formula; system; functional; remark; result
amorphous SiO₂ film surface with an areal OH density of 4.1/nm²; tetrakis(dimethylamido)titanium adsorbed, at a gas pressure of 10 Pa, in a 1.45 nm² simulation cell; transition-state theory on rev-vdW-DF2//r2SCAN+rVV10; "not checked against measurements; one patch of a glass that a learned potential made; the slab has a lower form"; log10 θ_eq of the intact molecule at 250 °C, neglecting reactions -5.8
bare Ru(0001); "RuO4 adsorbed on a full inhibitor layer of ethanethiol (bound by EtSH → C2H5S* + ½ H2; 6.3 per nm²), 1.57 nm² cell, gas at 10 Pa"; transition-state theory on rev-vdW-DF2//r2SCAN+rVV10; "not checked against measurements; each molecule is taken to wait as the bound ion; it binds more strongly between the inhibitors; the adsorbed precursor is ionized, so this holds only at about one per cell; with estimated vibrations"; log10 θ_eq of the intact molecule at 250 °C, neglecting reactions -2.2
bare tungsten(110); tetrakis(dimethylamido)molybdenum adsorbed, at a gas pressure of 10 Pa, in a 1.13 nm² simulation cell; transition-state theory on rev-vdW-DF2//r2SCAN+rVV10; "this method missed its lab check on desorption; a lower, reacted state exists; the adsorbed molecule has a nearly broken bond"; log10 θ_eq of the intact molecule at 250 °C, neglecting reactions 0.0
amorphous HfO₂ film surface with an areal OH density of 6.7/nm²; "trichloro(cyclopentadienyl)hafnium adsorbed on a full inhibitor layer of (dimethylamino)trimethylsilane (bound by SiMe3(NMe2) + H* → SiC3H9* + C2H7N; 2.5 per nm²), at a gas pressure of 10 Pa, in a 1.19 nm² simulation cell"; transition-state theory on ωB97M-V//r2SCAN+rVV10; "not checked against measurements; one patch of a glass that a learned potential made; with estimated vibrations"; log10 θ_eq of the intact molecule at 250 °C, neglecting reactions -6.3
bare TiN(100); "tricarbonyl(2,3-dimethylbutadiene)ruthenium adsorbed on a full inhibitor layer of bis(dimethylamino)dimethylsilane (bound by SiMe2(NMe2)2 → SiC4H12N* + C2H6N*; 1.1 per nm²), 1.78 nm² cell, gas at 10 Pa"; transition-state theory on r2SCAN+rVV10; "not checked against measurements; with estimated vibrations"; log10 θ_eq of the intact molecule at 250 °C, neglecting reactions -5.9
Si(100)-(2×1), with one H on each dimer atom; tricarbonyl(2,3-dimethylbutadiene)ruthenium adsorbed, 1.18 nm² cell, gas at 10 Pa; transition-state theory on ωB97M-V//r2SCAN+rVV10; not checked against measurements; log10 θ_eq of the intact molecule at 250 °C, neglecting reactions -8.2
amorphous TiO₂ film surface with an areal OH density of 4.1/nm²; "H2O adsorbed on a full inhibitor layer of (dimethylamino)trimethylsilane (bound by SiMe3(NMe2) + H* → SiC3H9* + C2H7N; 3.4 per nm²), at a gas pressure of 10 Pa, in a 1.46 nm² simulation cell"; transition-state theory on r2SCAN+rVV10; "this method missed its lab check on layers' densities and losses; one patch of a glass that a learned potential made"; log10 θ_eq of the intact molecule at 250 °C, neglecting reactions -6.9
amorphous Al₂O₃ film surface with an areal OH density of 7.2/nm²; pentakis(dimethylamido)tantalum adsorbed, at a gas pressure of 10 Pa, in a 1.11 nm² simulation cell; transition-state theory on HSE06-D3(BJ)//r2SCAN+rVV10; "not checked against measurements; crowded by its periodic images; includes a rearrangement of the surface; one patch of a glass that a learned potential made; the slab has a lower form"; log10 θ_eq of the intact molecule at 250 °C, neglecting reactions -3.3
bare molybdenum(110); bis(ethylbenzene)molybdenum adsorbed, at a gas pressure of 10 Pa, in a 1.12 nm² simulation cell; transition-state theory on optB88-vdW//r2SCAN+rVV10; "not checked against measurements; a structure isn't fully relaxed; crowded by its periodic images; the adsorbed molecule has a nearly broken bond"; log10 θ_eq of the intact molecule at 250 °C, neglecting reactions 0.0
pristine C54-TiSi₂(001); "tetrakis(dimethylamido)hafnium adsorbed on a full inhibitor layer of butanethiol (bound by BuSH → C4H9S* + H*; 5.1 per nm²), at a gas pressure of 10 Pa, in a 1.57 nm² simulation cell"; transition-state theory on optB88-vdW//r2SCAN+rVV10; "not checked against measurements; the slab has a lower form; with estimated vibrations"; log10 θ_eq of the intact molecule at 250 °C, neglecting reactions -8.6
amorphous MoO₃ slab with a surface OH density of 4.1 per nm², modeling the native oxide on molybdenum; "HfCl4 adsorbed on a full inhibitor layer of (dimethylamino)trimethylsilane (bound by SiMe3(NMe2) + H* → SiC3H9* + C2H7N; 2.7 per nm²), at a gas pressure of 10 Pa, in a 1.46 nm² simulation cell"; transition-state theory on optB88-vdW//r2SCAN+rVV10; "not checked against measurements; one patch of a glass that a learned potential made; with estimated vibrations"; log10 θ_eq of the intact molecule at 250 °C, neglecting reactions -3.7
amorphous Ta₂O₅ film surface with an areal OH density of 4.7/nm²; "MoO2Cl2 adsorbed on a full inhibitor layer of acetic acid (bound by AcOH + OH* → C2H3O2* + H2O; 3.9 per nm²), at a gas pressure of 10 Pa, in a 1.27 nm² simulation cell"; transition-state theory on r2SCAN+rVV10; "not checked against measurements; one patch of a glass that a learned potential made; the slab has a lower form; with estimated vibrations"; log10 θ_eq of the intact molecule at 400 °C, neglecting reactions -4.6